{"formula": "clean (111) surface of bixbyite Sc2O3", "case": "ligand transfer O* + SOCl2 → O-SOCl* + Cl*, which hands Cl to a top Sc atom (originally bonded to 5 O), 1.67 nm² cell", "xc": "ωB97M-V//r2SCAN+rVV10", "remark": "not checked against measurements", "energy of adsorption before the reaction step (negative if bound) [eV]": -0.97}
{"formula": "SiH3Cl(a) → SiH2Cl(a) + H(a) on Si-terminated NiSi2(111) predosed to a coverage of 15.6 Ni atoms/nm²", "case": "1.15 nm² cell", "xc": "harmonic transition-state theory on RPBE//rev-vdW-DF2", "base-10 logarithm of the forward reaction rate constant in s⁻¹ at 200 °C": 11.8, "base-10 logarithm of the forward reaction rate constant in s⁻¹ at 300 °C": 12.0, "base-10 logarithm of the forward reaction rate constant in s⁻¹ at 400 °C": 12.2, "common logarithm of the rate constant of the back reaction in s⁻¹ per site, at 300 °C and unit coverages": 11.5, "log10 of the reactive sticking coefficient at 300 °C": 0.0}
{"formula": "single Au adatom at a type-A step edge (square microfacet) of Hf(0001)", "xc": "transition-state theory on RPBE with PBEsol's prefactor", "remark": "the same calculation in r2SCAN+rVV10 missed its lab check on barriers; the slab's magnetism may be an artefact", "per-path rate constant for interlayer hopping down the step at 25 °C [s⁻¹]": 1.4e+06, "per-path rate constant for interlayer hopping down the step at 100 °C [s⁻¹]": 2.3e+07, "per-path rate constant for interlayer hopping down the step at 250 °C [s⁻¹]": 5.5e+08, "per-path rate constant for interlayer hopping down the step at 400 °C [s⁻¹]": 3.2e+09}
{"formula": "Si3N4", "case": "recoiling N atom, β-Si3N4 structure, on a threefold axis, bonded to 3 Si, 182-atom cell at 0 K, kicked about 3° off the line of one of its bonds, towards that neighbour, 3° from pointing at a bonded neighbour, 87° from the c axis, on a line that passes 0.1 Å from the Si atom 1.7 Å ahead, one trajectory after a recoil of 51.4 eV", "xc": "r2SCAN molecular dynamics", "E_kin of the PKA at 26.03 fs [eV]": 6.32, "E_kin of the PKA at 39.06 fs [eV]": 1.39, "E_kin of the PKA at 58.71 fs [eV]": 0.14, "E_kin of the PKA at 89.22 fs [eV]": 0.41, "E_kin of the PKA at 130.96 fs [eV]": 0.33, "E_kin of the PKA at 196.8 fs [eV]": 0.14}
{"formula": "cubic SrTiO3 (Pm-3m) doped with Nb on 6.25% of the Ti sites (1.0×10²¹ cm⁻³)", "case": "periodic array of neutral dopants, at the undoped r2SCAN lattice, no spin-orbit coupling", "xc": "r²SCAN", "remark": "not checked against measurements; forms that distort the whole host were lower", "number of free electrons per dopant atom": 1}
{"formula": "(001) facet of monoclinic HfO2 hydroxylated to 7.6 bridging OH sites per nm²", "case": "band of the antisymmetric Hf-O stretch of O bonded to three Hf (mixed with the bend of OH bonded to two Hf; the highest in wavenumber of 3 such; one mode per cell) at the reacting site after the step O-H* + O-HfCl3* → (O)2HfCl2* + HCl (earlier: HfCl4 binds at O-H and loses Cl as HCl; one surface proton had also moved), 1.1 nm² cell", "xc": "r2SCAN+rVV10", "remark": "not checked against measurements; the product may have lower forms", "infrared intensity per cell for polarization perpendicular to the surface [km/mol]": 54}
{"formula": "silicon carbodiimide nitride", "sg": "#41", "case": "Be_Si", "xc": "DD-RSH-CAM", "Be–N nearest-neighbour bond length for charge 0 [Å]": 1.66, "Be displacement from the ideal lattice site, charge state 0 [Å]": 0.16, "Be–N nearest-neighbour bond length for charge -1 [Å]": 1.69, "Be displacement from the ideal lattice site, charge state -1 [Å]": 0.18, "Be–N nearest-neighbour bond length for charge -2 [Å]": 1.71, "Be displacement from the ideal lattice site, charge state -2 [Å]": 0.02}
{"formula": "a free-standing (010) film of 8 cation layers cut from polar orthorhombic (Pca21) Hf0.5Zr0.5O2", "case": "polar axis c, Hf and Zr in alternate planes, with 2 H2O taken up on each face per 27 Å² cell", "xc": "LDA on r2SCAN+rVV10 geometries", "remark": "the same calculation in r2SCAN+rVV10 missed its lab check", "surface formation energy (mean of both faces, relative to the crystal and free H2O at 0 K) [J/m^2]": -0.48, "E_ads per H2O on the clean slab (negative if exothermic) [eV]": -2.071}
{"formula": "Zr atom inserted into amorphous Ru80P20", "case": "relaxed from the largest voids, mean over sites", "xc": "r²SCAN", "remark": "not checked against measurements; a learned potential made the glass; other atoms move most in some hops", "solution energy at the easiest hop's saddle against bulk Zr [eV]": 1.19}
{"formula": "InGaZnO4 (R3m) with I on 1.56% of the O sites (7.7×10²⁰ cm⁻³)", "case": "crystal with Ga and Zn in separate layers, periodic array of neutral dopants, site beside 1 Ga and 3 Zn, at the undoped r2SCAN lattice, no spin-orbit coupling", "xc": "r²SCAN", "remark": "the same calculation in HSE06 missed its lab check", "Fermi level position above the VBM [eV]": 2.766, "energy upshift ΔE of the fundamental absorption edge [eV]": 1.025, "optical effective mass of electrons m*_opt [m₀]": 0.380, "intraband plasma frequency [eV]": 1.67}
{"formula": "abstraction reaction RuF5 + CH3 → RuF4 + CH3F in the gas phase", "xc": "transition-state theory with Eckart tunneling on PW6B95-D3(BJ)//ωB97X-D3(BJ)", "remark": "not checked against measurements; overstated, as the saddle lies below the reactants", "log10(k∞/cm³ molecule⁻¹ s⁻¹) at 100 °C": -9.5, "log10(k∞/cm³ molecule⁻¹ s⁻¹) at 200 °C": -10.1, "log10(k∞/cm³ molecule⁻¹ s⁻¹) at 300 °C": -10.6, "log10(k∞/cm³ molecule⁻¹ s⁻¹) at 400 °C": -10.9}
{"formula": "pristine Rh(111) slab", "case": "band of the C-O stretch of CO bonded to Ni (one mode per cell) at the reacting site after the step Ni(CO)4 → Ni(CO)3* + CO*, 1.0 nm² cell", "xc": "rev-vdW-DF2", "remark": "the product may have lower forms", "avg. bond length (stretching bonds) [Å]": 1.146}
{"formula": "4H-SiC (space group P6₃mc) in which Ti replaces 6.25% of the Si atoms (3.0×10²¹ cm⁻³)", "case": "periodic array of neutral dopants, site beside 4 C (quasi-cubic), at the undoped r2SCAN lattice, site symmetry 3m, no spin-orbit coupling", "xc": "HSE06 on r2SCAN geometries", "remark": "not checked against measurements", "theoretical forbidden energy gap of the dopant-free host [eV]": 3.137}
{"formula": "the transition state of the gas-phase abstraction Cu(Me-amd) + CH3 → Cu(CH3NC(CH2)NCH3) + CH4", "case": "doublet path; Me-amd: N,N'-dimethylacetamidinate", "xc": "ωB97X-D3(BJ)", "breaking C–H bond length [Å]": 1.30, "breaking-bond C-H MBO": 0.55, "interatomic distance R(C-H) of the incipient bond [Å]": 1.39, "BO_Mayer(C–H) of the forming bond": 0.50}
{"formula": "bare bixbyite In2O3(111)", "case": "recoil ejection of O from the surface, kick along the outward normal to the O atom, which has 4 O-In bonds to the surface and lies 1.36 Å below the highest atom, 1.78 nm² cell at 0 K", "xc": "r2SCAN molecular dynamics", "remark": "not checked against measurements", "threshold recoil energy [eV]": 7.38, "recoil-threshold to frozen-atom-removal energy ratio": 1.14}
{"formula": "the aqueous cleavage of the Ge-Ge bond of Ge(GeH3)2F-GeH3 (a cluster model of germanium) by OH⁻", "case": "3 further explicit waters, etchant at 1 mol/L, associative path", "xc": "LC-ωPBE-D3(BJ)/SMD//B3LYP-D4", "remark": "this method missed its lab check", "G(reactant complex) − G(separated reactants) at 25 °C [kJ/mol]": 26.4, "relative Gibbs energy of intermediate 1 (adduct, 25 °C, separated reactants = 0) [kJ/mol]": -7.7, "Gibbs free energy change at 25 °C from the separated reactants to the second intermediate, with the bond broken and a new group bonded to the central atom [kJ/mol]": 77.8, "Gibbs free energy change at 25 °C from the isolated reactants to the third transition state (transfer of hydrogen) [kJ/mol]": 93.8, "Gibbs energy ΔG of the post-reactive complex relative to the reactants at infinite separation (25 °C) [kJ/mol]": 12.8}